Calculated properties

| crystal | symmetry | system | theory | remark | result |
|---|---|---|---|---|---|
| clean (100) facet of the cubic polymorph of TaN (distorted structure) | - | Si atom (in ClSi; bonded to Cl, and to 2 N of the surface) of reacted SiCl2 (split into ClSi (on N and Ta) and Cl (on Ta)), coverage 0.65 per nm² | r²SCAN+rVV10 | the thin slab distorts; the surface is metastable, as it has a lower form; includes a rearrangement of the slab; other products may be lower | bond length d(Si-Cl) 2.26 Å; minimum Si–N bond distance to the substrate 1.72 Å; longest Si–N bond length to the surface 1.81 Å; height relative to the topmost heavy atom of the surface before adsorption 1.2 Å |
| the reaction SiH3CH3* → CH3* + SiH3* on Si-terminated tetragonal MoSi2(112) precovered with 19.4 Mo per nm² | - | 1.24 nm² cell | harmonic transition-state theory on RPBE//rev-vdW-DF2 | - | reactive sticking coefficient at 300 °C (log10) 0.0 |
| the aqueous cleavage of the Zr-O bond of Zr(OH)3-OZr(OH)3 (a cluster model of ZrO2) by water | - | 4 further explicit waters, in pure water, hydrolysis | ωB97M-V/C-PCM//B3LYP-D4 | this method missed its lab check; the change with temperature is unreliable; the metal has fewer neighbors than in many solids, so may react far more easily than its film; the metal may hold too few waters; ωB97M-V's barriers on metals are below measured ones; forms with a further bridge, which can be much lower, were left out | log10 of the per-bond transition state theory rate in s⁻¹ at 80 °C in pure H2O 4.0; log10 of the per-bond transition state theory rate in s⁻¹ at 160 °C in pure H2O 5.6 |
| F-43m ZnTe with [I_Te] = 1.1×10²¹ cm⁻³ (6.25% of Te sites) | - | periodic array of neutral dopants, at the undoped r2SCAN+rVV10 lattice, no spin-orbit coupling | HSE06 on r²SCAN geometries | this method missed its lab check | calculated dopant-induced band-gap change ΔEg between host-derived band edges -0.014 eV |
| reaction Ti(N(CH3)2)3(Cp)* → Ti(N(CH3)2)3* + (Cp)* on Si/Ti-terminated C54-TiSi2(131) (axes a < b < c) | - | - | rev-vdW-DF2 | - | Ti-C bond length in the transition state (breaking bond) 2.96 Å; magnitude of the TS imaginary frequency with the slab atoms held fixed 44 1/cm; net adsorbate charge at the transition state from Bader analysis -0.35 e; zero-point energy contribution to the forward activation barrier 0.01 eV |
| β-Si3N4(0001) with 6.0 NH2 and 6.0 NH per nm² | - | reaction N-H* + Cu(acac)2 → N-Cu(acac)* + Hacac (first ligand exchange), 1.50 nm² cell | r²SCAN+rVV10 | not checked against measurements | binding energy before reaction (negative if bound) -1.08 eV; reaction energy ΔE, separated reactants → separated products 0.53 eV; reaction energy from separated reactants to separated products, best site found 0.07 eV; E_rxn with the gaseous product still adsorbed, relative to the separated reactants -0.14 eV; energy cost of desorbing the gaseous product from the surface 0.67 eV |
| 4-atom In cluster on the clean buckled-dimer Ge(100)-p(2×2) surface | - | lowest form found, unreacted with the surface | r²SCAN+rVV10 | this method missed its lab check | −E_form per atom of the adsorbed cluster, relative to isolated adatoms (positive = stable) 0.35 eV; E_bind per atom, free-atom reference (positive = stable) 2.88 eV; fragmentation energy into adsorbed clusters of 2 and 2 atoms 0.07 eV |
| amorphous multicomponent oxide with In, Ga and Zn cations in a mole ratio of 3:2:1 | - | In atom (bonded to 6 O; 3.91 Å from the defect) at an O vacancy holding one H (charge -1; as H on metal; the missing O was bonded to 2 In and 1 Ga; nearest metals Ga at 1.9 Å, In at 2.3 Å, In at 2.3 Å, In at 3.3 Å and In at 3.5 Å) | r²SCAN | such values missed their lab check, which had only other elements; a learned potential made the glass; it may ionize in a larger cell; metals trap two of the electrons, and in HSE06 such forms are almost never as stable as charge +1; the sign means little, as η is near 1 | ¹¹⁵In NQCC (C_Q) -84 MHz; EFG asymmetry parameter η 0.97 |
| SiFN(CH₃)₂* → N(CH₃)₂* + SiF* on the Ni/Si-terminated NiSi(010) surface (b < a < c) | - | - | RPBE//rev-vdW-DF2 | - | Ea from the adsorbed reactant 0.22 eV |
| clean RuAl(110) | - | ordered monolayer of the thiol C2H6S (R-SH → RS* + ½ H2, R = ethyl), 5.32 molecules per nm², 2 per cell | optB88-vdW on rev-vdW-DF2 geometries | this kind of calculation missed its lab check; r2SCAN+rVV10's magnetism here may be an artefact; such changes were mostly too negative; noisy by about 0.05 eV | work function change upon coating -1.33 eV |
| hydroxylated α-cristobalite SiO₂(101) (single silanols, 4.9 OH/nm²) | - | band of the Si-O stretch of OH bonded to Si (mixed with the bend of OH bonded to Si; motion of the slab's own bonds; the lower in wavenumber of 2 such; 2 modes per cell) at the reacting site after the step Ru(chd)(CO)3 → Ru(chd)(CO)2* + CO (chd = 1,3-cyclohexadiene), 1.6 nm² cell | GGA-PBEsol | not checked against measurements; the product may have lower forms | integrated IR absorption intensity per cell, polarised along the surface normal 100 km/mol |
| the reaction CH3CH(CH3)OH* → CH3CH(CH2)OH* + H* on Rh(111) precovered with 2.5 Me-amd per nm² | - | 1.57 nm² cell, Me-amd: N,N'-dimethylacetamidinate | rev-vdW-DF2 | this method missed its lab check on clean surfaces' barriers; any barrier to entering the layer is left out | transition-state energy relative to the gas-phase reactant -0.04 eV |
| HfZrO4 | Pc | La on Hf's site next to Y on Zr's site, an ordered alloy, in its lowest form at each charge | HSE | not checked against measurements | hydrostatic strain-induced shift in formation energy for charge state q = 0 at ΔV/V = -1.5% 426 meV; hydrostatic strain-induced shift in formation energy for charge state q = 0 at ΔV/V = +1.5% -415 meV; ΔE_form (-2% biaxial strain, (001) plane, q = 0) 613 meV; ΔE_form (+2% biaxial strain, (001) plane, q = 0) -581 meV; strain-induced shift in formation energy for charge state q = 0, uniaxial stress along [100], ε = -1% 98 meV; strain-induced shift in formation energy for charge state q = 0, uniaxial stress along [100], ε = +1% -93 meV |
| substitutional Bi on the Ta site in amorphous Ta₅₀Si₂₀N₃₀ | - | mean over sites | r²SCAN | not checked against measurements; a learned potential made the glass; some hops end in hardly any well; only 2 sites gave a value; sites were chosen for an easy hop of the host's atom | hopping barrier to a neighbouring vacant Ta site 0.34 eV |
| amorphous multicomponent oxide with In, Ga and Zn cations in a mole ratio of 10:1:1 | - | O atom (bonded to 4 In; 2.57 Å from the defect) at an O vacancy holding one H (charge -1; as H on metal; the missing O was bonded to 3 In and 1 Ga; nearest metals In at 1.8 Å, Ga at 1.9 Å, In at 2.4 Å, In at 2.8 Å and In at 3.4 Å) | r²SCAN | such values missed their lab check; a learned potential made the glass; it may ionize in a larger cell; metals trap two of the electrons, and in HSE06 such forms are almost never as stable as charge +1 | ¹⁷O C_Q -3.48 MHz; EFG asymmetry parameter η 0.81 |
| GaN(0001), with three Cl for every four top Ga atoms | - | one impact of a neutral 35 eV Ar atom, incident along the normal, on a line that passes 1.42 Å from Cl 1.8 Å above the top and 0.16 Å from Ga 0.1 Å below the top, slab at 0 K | r²SCAN molecular dynamics | not checked against measurements; one trajectory, not a mean | broken-bond count in the slab among the atoms that remain, after relaxation 8; count of newly formed bonds among the remaining slab atoms after relaxation 6 |